{"compound": "Zn2SnO4", "space_group": "P4122", "system": "H on O's site, on the 8d site with 3 Zn + 1 Sn neighbours at a mean 2.04 Å, with the pure elements as reservoirs", "method": "rev-vdW-DF2 with HSE06 band edges", "remark": "not checked against measurements", "formation energy (EF = Eg/2) [eV]": 2.52, "q minimizing the formation energy E_f(q) at EF = Eg/2 above the VBM [e]": 1}
{"compound": "rhombohedral LiNbO₃", "space_group": "R3c, rhombohedral", "system": "Ga on the Li site, each chemical potential set to the energy per atom of the pure element", "method": "rev-vdW-DF2 with HSE06 band edges", "remark": "not checked against measurements", "formation energy (EF = Eg/2) [eV]": -0.12, "q minimizing the formation energy E_f(q) at EF = Eg/2 above the VBM [e]": 2}
{"compound": "corundum-type Ga₂O₃", "system": "Zr on the Ga site, each chemical potential set to the energy per atom of the pure element", "method": "rev-vdW-DF2 with HSE06 band edges", "remark": "not checked against measurements", "formation energy (EF = Eg/2) [eV]": -4.24, "q minimizing the formation energy E_f(q) at EF = Eg/2 above the VBM [e]": 1}
{"compound": "As₂Se₃", "space_group": "C2/m, monoclinic", "system": "interstitial O atom, each chemical potential set to the energy per atom of the pure element", "method": "DFT-HSE06", "remark": "a lower state may be missing; not checked against measurements", "formation energy (EF = Eg/2) [eV]": -0.35, "q minimizing the formation energy E_f(q) at EF = Eg/2 above the VBM [e]": 0.00, "defect formation energy at the valence band maximum (q = 0) [eV]": -0.35, "defect formation energy at the valence band maximum (q = -2) [eV]": 0.77}
{"compound": "ZnInGaO4", "space_group": "R3m", "system": "Y on Ga's site, with the pure elements as reservoirs", "method": "r²SCAN with HSE06 band edges", "remark": "not checked against measurements", "formation energy (EF = Eg/2) [eV]": -3.19, "q minimizing the formation energy E_f(q) at EF = Eg/2 above the VBM [e]": 0.00}
{"compound": "GaSb", "system": "Si on the Ga site, each chemical potential set to the energy per atom of the pure element", "method": "r²SCAN+rVV10 with HSE06 band edges", "remark": "an unsure finite-size correction; not checked against measurements", "formation energy (EF = Eg/2) [eV]": 1.15, "q minimizing the formation energy E_f(q) at EF = Eg/2 above the VBM [e]": 1}
{"compound": "alpha-As2Te3", "space_group": "C2/m", "system": "Si on As's site, on the 4i site with 6 Te neighbours at a mean 2.87 Å, with the pure elements as reservoirs", "method": "r²SCAN+rVV10 with HSE06 band edges", "remark": "not checked against measurements", "formation energy (EF = Eg/2) [eV]": 0.32, "q minimizing the formation energy E_f(q) at EF = Eg/2 above the VBM [e]": 1}
{"compound": "2H-MoS₂", "space_group": "P6₃/mmc, hexagonal", "system": "interstitial Ar atom, each chemical potential set to the energy per atom of the pure element", "method": "DFT-HSE06", "remark": "a lower state may be missing; not checked against measurements", "formation energy (EF = Eg/2) [eV]": 4.03, "q minimizing the formation energy E_f(q) at EF = Eg/2 above the VBM [e]": 0.00, "defect formation energy at the valence band maximum (q = 0) [eV]": 4.03}
{"compound": "tetragonal perovskite BaTiO₃", "system": "S on the O site, Wyckoff site 1b, CN = 2 (Ti), d_avg = 2.05 Å, elemental reservoirs", "method": "rev-vdW-DF2 with HSE06 band edges", "remark": "the perfect host is probably unstable at 0 K; not checked against measurements", "formation energy (EF = Eg/2) [eV]": 4.22, "q minimizing the formation energy E_f(q) at EF = Eg/2 above the VBM [e]": 0.00}
{"compound": "B1 PbS", "system": "Sn on the Pb site, each chemical potential set to the energy per atom of the pure element", "method": "DFT-HSE06", "remark": "not checked against measurements", "formation energy (EF = Eg/2) [eV]": 0.44, "q minimizing the formation energy E_f(q) at EF = Eg/2 above the VBM [e]": 0.00, "defect formation energy at the valence band maximum (q = +2) [eV]": 0.26, "defect formation energy at the valence band maximum (q = 0) [eV]": 0.44}
{"compound": "GaAs", "system": "Co on the Ga site, each chemical potential set to the energy per atom of the pure element", "method": "rev-vdW-DF2 with HSE06 band edges", "remark": "not checked against measurements", "formation energy (EF = Eg/2) [eV]": 1.55, "q minimizing the formation energy E_f(q) at EF = Eg/2 above the VBM [e]": -1}
{"compound": "In₃AlAs₄", "space_group": "P4̄3m, cubic", "system": "Fe on the Al site, ordered alloy, chemical potentials referenced to the elemental phases", "method": "rev-vdW-DF2 with HSE06 band edges", "remark": "not checked against measurements", "formation energy (EF = Eg/2) [eV]": 2.06, "q minimizing the formation energy E_f(q) at EF = Eg/2 above the VBM [e]": 0.00}
{"compound": "anosovite-type Ta₃N₅", "system": "interstitial F atom, each chemical potential set to the energy per atom of the pure element", "method": "r²SCAN with HSE06 band edges", "remark": "a lower state may be missing; the guest may have taken a host atom's site; not checked against measurements", "formation energy (EF = Eg/2) [eV]": -2.07, "q minimizing the formation energy E_f(q) at EF = Eg/2 above the VBM [e]": 1}
{"compound": "α-quartz SiO₂", "system": "interstitial Na atom, each chemical potential set to the energy per atom of the pure element", "method": "DFT-HSE06", "remark": "a lower state may be missing; not checked against measurements", "formation energy (EF = Eg/2) [eV]": -0.88, "q minimizing the formation energy E_f(q) at EF = Eg/2 above the VBM [e]": 1, "defect formation energy at the valence band maximum (q = +1) [eV]": -4.79, "defect formation energy at the valence band maximum (q = 0) [eV]": 2.85}
{"compound": "cuprite Cu₂O", "system": "Al on the Cu site, each chemical potential set to the energy per atom of the pure element", "method": "r²SCAN with HSE06 band edges", "remark": "not checked against measurements", "formation energy (EF = Eg/2) [eV]": -0.93, "q minimizing the formation energy E_f(q) at EF = Eg/2 above the VBM [e]": 1}
{"compound": "zircon-type HfSiO₄", "system": "interstitial Na atom, each chemical potential set to the energy per atom of the pure element", "method": "rev-vdW-DF2 with HSE06 band edges", "remark": "a lower state may be missing; not checked against measurements", "formation energy (EF = Eg/2) [eV]": 1.70, "q minimizing the formation energy E_f(q) at EF = Eg/2 above the VBM [e]": 1}
{"compound": "Si", "system": "interstitial Ag atom, each chemical potential set to the energy per atom of the pure element", "method": "r²SCAN with HSE06 band edges", "remark": "a lower state may be missing; not checked against measurements", "formation energy (EF = Eg/2) [eV]": 2.42, "q minimizing the formation energy E_f(q) at EF = Eg/2 above the VBM [e]": 1}
{"compound": "CuAu-ordered GaAlAs₂", "system": "N on the As site, ordered alloy, chemical potentials referenced to the elemental phases", "method": "rev-vdW-DF2 with HSE06 band edges", "remark": "not checked against measurements", "formation energy (EF = Eg/2) [eV]": 0.18, "q minimizing the formation energy E_f(q) at EF = Eg/2 above the VBM [e]": 0.00}
{"compound": "GeAsSe", "space_group": "Pnna, orthorhombic", "system": "interstitial P atom, each chemical potential set to the energy per atom of the pure element", "method": "rev-vdW-DF2 with HSE06 band edges", "remark": "a lower state may be missing; not checked against measurements", "formation energy (EF = Eg/2) [eV]": 1.45, "q minimizing the formation energy E_f(q) at EF = Eg/2 above the VBM [e]": -1}
{"compound": "rutile (TiO₂)", "system": "interstitial As atom, each chemical potential set to the energy per atom of the pure element", "method": "DFT-HSE06", "remark": "a lower state may be missing; an unsure finite-size correction; not checked against measurements", "formation energy (EF = Eg/2) [eV]": -2.06, "q minimizing the formation energy E_f(q) at EF = Eg/2 above the VBM [e]": 5, "defect formation energy at the valence band maximum (q = +5) [eV]": -10.58}
{"compound": "1T-HfS2", "space_group": "P-3m1", "system": "Cl on S's site, with the pure elements as reservoirs", "method": "r²SCAN+rVV10 with HSE06 band edges", "remark": "not checked against measurements", "formation energy (EF = Eg/2) [eV]": -0.88, "q minimizing the formation energy E_f(q) at EF = Eg/2 above the VBM [e]": 1}
{"compound": "quartz-type GeO₂", "system": "interstitial Mg atom, each chemical potential set to the energy per atom of the pure element", "method": "DFT-HSE06", "remark": "a lower state may be missing; not checked against measurements", "formation energy (EF = Eg/2) [eV]": -3.31, "q minimizing the formation energy E_f(q) at EF = Eg/2 above the VBM [e]": 2, "defect formation energy at the valence band maximum (q = +2) [eV]": -9.16, "defect formation energy at the valence band maximum (q = 0) [eV]": -0.92}
{"compound": "cubic CaF₂", "system": "As on the F site, each chemical potential set to the energy per atom of the pure element", "method": "DFT-HSE06", "remark": "not checked against measurements", "formation energy (EF = Eg/2) [eV]": 9.69, "q minimizing the formation energy E_f(q) at EF = Eg/2 above the VBM [e]": 2, "defect formation energy at the valence band maximum (q = +4) [eV]": -7.13, "defect formation energy at the valence band maximum (q = +3) [eV]": -3.58, "defect formation energy at the valence band maximum (q = +2) [eV]": 0.25, "defect formation energy at the valence band maximum (q = +1) [eV]": 5.47}
{"compound": "h-BN", "space_group": "P63/mmc", "system": "interstitial Si, with the pure elements as reservoirs", "method": "rev-vdW-DF2 with HSE06 band edges", "remark": "a lower state may be missing; not checked against measurements", "formation energy (EF = Eg/2) [eV]": 6.08, "q minimizing the formation energy E_f(q) at EF = Eg/2 above the VBM [e]": 0.00}